Relaxed structures from a DFT study of an As dangling bond (backed by two Ga and one As) near the interface of Al2O3 on As-terminated GaAs(001)

They can include metastable forms and reference structures, such as a clean host or a free molecule. Learned potentials proposed many of the starting structures, and made any amorphous part.

A reaction's end (Al56As56Ga48H5O79, net moment 1 μB), relaxed in HSE06:
244
Lattice="11.3358 0 0 0 11.3358 0 -0.0883 -0.3394 31.3893" pbc="T T T"
As 9.628 3.475 0.028
As 3.631 3.511 0.263
As 1.113 6.508 0.256
As 7.571 7.352 0.283
As 0.877 0.408 0.374
H 0.053 5.459 0.546
As 10.351 10.041 0.547
As 4.878 10.168 0.733
As 6.58 0.59 0.907
Ga 8.608 5.312 1.372
Ga 11.188 2.547 1.603
Ga 5.408 2.694 1.735
Ga 2.73 5.285 1.675
Ga 0.064 8.082 1.79
Ga 5.927 8.195 1.863
Ga 2.78 11.037 1.872
Ga 8.603 10.957 2.07
As 7.107 3.994 2.975
As 4.27 6.752 3.025
As 1.347 3.866 3.138
As 9.869 6.697 3.103
As 1.471 9.497 3.229
As 4.157 1.181 3.265
As 9.973 1.183 3.274
As 7.173 9.554 3.438
Ga 5.688 5.345 4.477
Ga 11.306 5.315 4.543
Ga 8.449 2.597 4.554
Ga 2.91 8.091 4.596
Ga 0.041 10.991 4.612
Ga 5.64 11.059 4.646
Ga 2.749 2.561 4.668
Ga 8.585 8.062 4.703
As 7.095 1.14 6.004
As 9.895 3.944 6.013
As 4.27 3.97 5.976
As 1.441 6.7 5.976
As 7.068 6.697 6.029
As 4.257 9.577 6.02
As 9.981 9.566 6.035
As 1.415 1.07 6.063
Ga -0.022 2.502 7.431
Ga 5.671 2.547 7.41
Ga 2.86 5.341 7.437
Ga 0.073 8.146 7.416
Ga 5.692 8.175 7.43
Ga 8.528 11.016 7.404
Ga 8.502 5.327 7.464
Ga 2.854 10.995 7.463
As 4.29 1.107 8.834
As 1.433 3.908 8.835
As 9.962 6.758 8.826
As 7.121 9.596 8.832
As 9.925 1.081 8.859
As 7.089 3.913 8.868
As 4.271 6.771 8.855
As 1.448 9.556 8.861
Ga 8.558 8.179 10.244
Ga 2.866 2.507 10.262
Ga 8.51 2.499 10.281
Ga 0.019 5.329 10.254
Ga 5.702 5.367 10.268
Ga 2.865 8.169 10.299
Ga 0.013 10.969 10.255
Ga 5.726 11.044 10.252
As 1.449 1.049 11.634
As 4.305 9.63 11.65
As 7.146 1.078 11.729
As 4.289 3.955 11.67
As 9.902 3.955 11.677
As 1.439 6.72 11.691
As 7.17 6.754 11.673
As 9.923 9.585 11.709
Ga -0.029 2.451 12.976
Ga 5.79 8.251 13.007
Ga 5.753 2.584 13.076
Ga 2.871 5.332 13.136
Ga -0.017 8.109 13.082
Ga 2.897 11.029 13.095
Ga 8.523 5.348 13.202
Ga 8.552 11 13.207
As 4.327 1.195 14.448
As 1.416 3.772 14.389
As 4.413 6.839 14.405
As 1.448 9.524 14.414
As 10.025 1.104 14.543
As 7.126 3.904 14.648
As 9.958 6.76 14.642
As 7.095 9.56 14.606
Ga 2.963 8.23 15.805
Ga 2.858 2.493 15.938
Ga -0.024 5.083 15.853
Ga 0.187 10.979 15.899
Ga 5.721 11.16 15.899
Ga 5.585 5.34 15.959
Ga 8.603 2.449 16.077
Ga 8.585 8.241 16.122
As 2.124 6.089 16.721
As 3.751 10.228 17.139
As 9.634 10.164 17.148
As 3.766 4.39 17.317
As 1.927 0.629 17.371
As 7.093 1.054 17.542
As 10.179 3.676 17.5
As 7.063 6.716 17.511
H 6.007 2.15 17.697
Al 8.634 5.185 18.621
H 0.093 5.557 18.698
O 0.688 6.267 18.991
H 0.1 7.072 19.112
Al 10.017 9.839 19.434
Al 4.22 10.254 19.508
Al 6.352 7.39 19.736
O 9.619 6.103 19.768
O 10.875 8.299 19.971
O 5.044 8.729 20.044
O 5.293 0.287 20.09
O 8.387 10.126 20.127
O 8.144 4.282 20.157
O 2.557 10.353 20.195
Al 7.242 0.113 20.3
O 2.676 1.98 20.308
O 2.255 7.577 20.318
O 5.419 3.23 20.434
O 0.044 10.621 20.442
Al 1.448 0.568 20.471
O 5.09 6.243 20.464
Al 1.206 9.098 20.453
O 8.212 1.584 20.594
Al 4.394 1.772 20.592
O 0.21 1.925 20.649
Al 1.443 5.915 20.665
Al 7.185 3.04 20.837
O 0.253 4.552 20.795
O 2.76 4.678 20.762
Al 3.934 7.553 20.765
O 7.683 7.753 20.827
Al 1.476 3.254 21.007
Al 9.807 4.728 21.001
Al 9.511 7.409 20.99
Al 4.507 4.684 21.123
Al 9.935 1.645 21.331
Al 7.826 9.235 21.892
O 9.615 3.238 22.116
O 7.171 10.909 22.13
O 9.64 6.042 22.225
O 9.567 8.892 22.158
O 1.032 9.055 22.215
O 1.732 0.599 22.33
O 4.362 1.664 22.358
Al 10.899 10.108 22.421
O 10.099 0.377 22.526
O 1.283 6.358 22.458
O 3.769 7.685 22.501
O 6.95 2.895 22.611
O 4.769 4.501 22.843
O 1.475 3.415 22.934
Al 3.37 0.367 23.048
Al 2.05 7.871 23.015
O 4.102 10.22 22.973
O 6.654 8.531 23.206
Al 4.912 8.802 23.314
Al 5.39 2.595 23.449
Al 8.496 3.042 23.456
Al 1.321 1.782 23.616
Al 1.266 5.062 23.662
Al 7.474 0.208 23.767
Al 9.485 5.915 23.949
O 11.153 10.304 24.222
O 8.593 1.528 24.258
O 5.974 0.918 24.376
O 8.435 4.491 24.398
O 2.724 1.116 24.523
O 8.719 7.386 24.488
Al 10.007 0.393 24.562
O -0.067 1.772 24.64
Al 4.55 5.047 24.576
O 2.711 5.616 24.566
O 8.618 10.4 24.576
O 11.065 5.353 24.651
O 2.03 8.453 24.678
Al 6.71 7.668 24.851
O 4.935 3.321 24.952
O 6.243 5.935 25.025
O 4.91 8.253 24.984
Al 9.093 8.883 25.36
Al 0.753 9.486 25.406
Al 3.446 9.006 25.824
Al 7.447 4.895 25.854
Al 5.584 0.364 26.016
O 4.224 10.594 25.985
Al 2.834 0.529 26.206
O 7.551 8.52 26.287
O 10.704 8.731 26.311
Al -0.048 1.962 26.421
Al 2.689 6.04 26.352
O 1.895 10.318 26.39
O 10.267 0.499 26.529
O 4.093 5.03 26.46
Al 10.8 5.105 26.488
O 8.963 5.603 26.608
Al 4.696 3.389 26.726
O 4.437 1.519 26.844
O 1.683 1.849 26.828
O 6.965 0.066 26.941
O 10.599 3.455 26.981
O 6.509 3.843 26.977
O 1.108 5.614 26.961
O 3.135 7.674 26.972
Al 7.697 8.393 28.007
Al 11.095 8.675 28.126
Al 10.307 0.298 28.297
O 3.744 3.155 28.42
Al 8.812 5.639 28.386
O 7.403 6.725 28.486
Al 1.712 2.35 28.566
O 9.386 8.596 28.638
Al 6.924 0.131 28.654
Al 4.433 1.399 28.747
O 11.19 1.758 28.723
Al 6.779 3.573 28.744
O 10.53 5.501 28.657
O 1.022 7.613 28.694
O 0.182 10.331 28.672
Al 2.944 7.699 28.764
O 8.447 4.018 28.885
Al 1.031 5.733 28.896
O 5.126 -0.238 29.001
O 6.216 1.93 28.999
O 8.781 -0.004 29.132
O 2.652 0.884 29.064
Al 10.54 3.531 29.058
O 1.055 3.887 29.135
O 2.892 5.895 29.082
O 7.082 9.526 29.23
O 4.825 7.784 29.297
O 5.641 4.865 29.415
O 2.934 9.421 29.379
Al 3.884 4.488 29.633
Al 1.743 10.738 29.555
Al 6.095 6.572 29.745
Al 4.753 9.541 29.734
Al 8.77 9.709 29.983
H 6.866 0.423 30.841

A reaction's end (Al56As56Ga48H5O79, net moment 1 μB), relaxed in HSE06:
244
Lattice="11.3358 0 0 0 11.3358 0 -0.0883 -0.3394 31.3893" pbc="T T T"
As 9.629 3.474 0.032
As 3.629 3.513 0.267
As 1.117 6.513 0.26
As 7.57 7.352 0.285
As 0.877 0.41 0.375
H 0.057 5.464 0.55
As 10.352 10.042 0.55
As 4.877 10.168 0.733
As 6.58 0.591 0.907
Ga 8.61 5.314 1.37
Ga 11.19 2.55 1.603
Ga 5.407 2.697 1.732
Ga 2.732 5.29 1.676
Ga 0.065 8.086 1.79
Ga 5.927 8.197 1.863
Ga 2.78 11.04 1.87
Ga 8.603 10.96 2.068
As 7.106 3.998 2.971
As 4.27 6.756 3.025
As 1.348 3.871 3.138
As 9.869 6.702 3.101
As 1.471 9.502 3.229
As 4.157 1.185 3.262
As 9.972 1.185 3.273
As 7.173 9.559 3.436
Ga 8.447 2.602 4.547
Ga 5.689 5.349 4.472
Ga 11.307 5.322 4.537
Ga 2.91 8.096 4.592
Ga 0.04 10.996 4.608
Ga 5.639 11.065 4.64
Ga 2.749 2.566 4.664
Ga 8.585 8.067 4.699
As 7.093 1.146 5.998
As 4.269 3.975 5.972
As 9.893 3.951 6.003
As 1.44 6.708 5.973
As 7.067 6.703 6.023
As 4.255 9.584 6.013
As 9.98 9.573 6.031
As 1.414 1.076 6.057
Ga 11.311 2.511 7.418
Ga 5.67 2.553 7.404
Ga 2.861 5.349 7.429
Ga 0.072 8.156 7.412
Ga 5.689 8.183 7.419
Ga 8.525 11.024 7.396
Ga 8.503 5.332 7.452
Ga 2.853 11.001 7.454
As 4.287 1.113 8.828
As 9.923 1.093 8.847
As 1.428 3.918 8.822
As 4.271 6.782 8.846
As 9.958 6.765 8.816
As 7.116 9.604 8.821
As 7.091 3.921 8.858
As 1.447 9.568 8.856
Ga 2.857 2.517 10.245
Ga 0.021 5.341 10.242
Ga 8.55 8.183 10.227
Ga 0.013 10.988 10.242
Ga 5.72 11.046 10.244
Ga 8.51 2.507 10.271
Ga 5.706 5.379 10.252
Ga 2.865 8.179 10.29
As 1.441 1.07 11.628
As 4.285 3.967 11.64
As 4.299 9.636 11.649
As 7.144 1.084 11.714
As 9.9 3.97 11.666
As 1.44 6.73 11.682
As 7.163 6.768 11.668
As 9.919 9.592 11.679
Ga -0.029 2.483 12.973
Ga 5.734 2.588 13.039
Ga 5.771 8.248 13.015
Ga 2.886 5.343 13.116
Ga -0.018 8.135 13.056
Ga 2.887 11.044 13.083
Ga 8.528 5.367 13.184
Ga 8.545 10.988 13.177
As 4.322 1.204 14.426
As 1.45 3.785 14.377
As 4.391 6.84 14.424
As 1.439 9.539 14.401
As 10.035 1.083 14.503
As 7.09 3.932 14.601
As 9.961 6.795 14.625
As 7.092 9.563 14.596
Ga 0.174 5.269 15.78
Ga 2.914 8.215 15.809
Ga 8.485 2.351 15.926
Ga 2.885 2.51 15.936
Ga 0.187 10.975 15.907
Ga 5.705 11.16 15.876
Ga 5.55 5.33 15.974
Ga 8.598 8.279 16.13
As 2.096 6.194 17.027
As 3.752 10.225 17.129
As 9.943 3.914 17.165
As 9.619 10.208 17.167
As 1.947 0.634 17.348
As 3.766 4.379 17.355
As 7.06 1.08 17.507
As 7.05 6.743 17.512
H 5.976 2.186 17.605
H 10.792 3.052 18.071
Al 8.587 5.259 18.69
O 0.903 6.027 18.92
H 11.276 6.073 18.852
Al 10.008 9.841 19.459
Al 4.214 10.253 19.512
O 9.704 6.077 19.761
Al 6.356 7.405 19.753
O 10.839 8.334 20.014
O 5.31 0.285 20.097
O 5.056 8.736 20.054
O 8.367 10.125 20.142
O 8.178 4.272 20.16
O 2.548 10.354 20.181
O 2.682 1.966 20.312
O 2.279 7.594 20.336
Al 7.23 0.098 20.384
O 5.439 3.229 20.443
Al 1.18 9.063 20.431
O 0.04 10.643 20.442
Al 1.45 0.557 20.488
O 5.107 6.246 20.475
O 8.213 1.573 20.598
Al 4.403 1.775 20.597
O 0.21 1.928 20.636
Al 1.446 5.902 20.59
O 2.778 4.659 20.789
Al 3.943 7.554 20.779
O 7.716 7.735 20.817
Al 7.201 3.037 20.852
O 0.257 4.532 20.875
Al 1.497 3.255 21.03
Al 9.84 4.724 21.038
Al 9.563 7.418 20.981
Al 4.517 4.684 21.134
Al 9.947 1.634 21.346
Al 7.836 9.207 21.915
O 9.608 3.223 22.128
O 9.626 6.047 22.225
O 9.566 8.887 22.199
O 1.04 9.066 22.207
O 7.178 10.89 22.17
O 1.738 0.601 22.34
O 4.371 1.661 22.363
O 1.293 6.359 22.436
Al 10.905 10.101 22.424
O 10.102 0.372 22.541
O 3.787 7.676 22.516
O 6.96 2.885 22.622
O 4.793 4.492 22.853
O 1.501 3.399 22.953
Al 2.053 7.869 22.989
O 4.125 10.22 22.965
Al 3.379 0.361 23.052
O 6.658 8.506 23.207
Al 4.919 8.796 23.323
Al 5.393 2.601 23.453
Al 8.501 3.031 23.476
Al 1.335 1.775 23.635
Al 1.276 5.065 23.632
Al 7.481 0.2 23.804
Al 9.485 5.913 23.948
O 11.164 10.302 24.228
O 8.601 1.521 24.282
O 5.977 0.916 24.39
O 8.44 4.486 24.407
O 2.736 1.1 24.533
O 8.716 7.375 24.503
Al 10.018 0.384 24.574
Al 4.55 5.041 24.583
O 11.069 5.346 24.636
O 2.714 5.605 24.563
O 8.627 10.394 24.6
O -0.059 1.766 24.65
O 2.042 8.449 24.664
Al 6.715 7.658 24.861
O 4.929 3.314 24.96
O 6.244 5.928 25.039
O 4.921 8.255 24.995
Al 9.099 8.872 25.37
Al 0.764 9.472 25.401
Al 3.449 8.997 25.824
Al 7.453 4.892 25.864
Al 5.584 0.359 26.026
O 4.227 10.585 25.996
Al 2.837 0.515 26.215
Al 2.683 6.033 26.345
O 7.555 8.513 26.296
O 10.712 8.721 26.312
Al -0.042 1.956 26.43
O 1.899 10.302 26.395
O 10.273 0.495 26.54
O 4.087 5.024 26.468
Al 10.806 5.094 26.465
O 8.977 5.595 26.617
Al 4.695 3.384 26.732
O 1.688 1.837 26.837
O 6.969 0.063 26.946
O 4.439 1.513 26.853
O 10.609 3.453 26.985
O 6.51 3.839 26.982
O 1.1 5.614 26.962
O 3.133 7.665 26.97
Al 7.703 8.386 28.014
Al 11.101 8.673 28.124
Al 10.313 0.297 28.306
O 3.745 3.149 28.427
Al 8.822 5.63 28.396
O 7.413 6.717 28.492
Al 1.721 2.346 28.572
O 9.393 8.594 28.641
Al 6.929 0.127 28.658
O 11.195 1.758 28.732
Al 6.781 3.569 28.747
O 10.533 5.49 28.695
O 1.024 7.61 28.697
O 0.186 10.327 28.679
Al 4.438 1.393 28.753
Al 2.945 7.693 28.762
O 8.448 4.01 28.889
Al 1.031 5.73 28.897
O 5.131 -0.244 29.005
O 6.219 1.925 29.006
O 8.785 -0.006 29.139
O 2.658 0.879 29.073
Al 10.55 3.532 29.067
O 1.066 3.883 29.14
O 2.892 5.892 29.087
O 7.088 9.521 29.236
O 4.83 7.779 29.295
O 5.641 4.86 29.419
O 2.938 9.415 29.381
Al 3.883 4.486 29.634
Al 1.748 10.732 29.557
Al 6.098 6.566 29.745
Al 4.756 9.535 29.734
Al 8.776 9.706 29.983
H 6.865 0.426 30.842
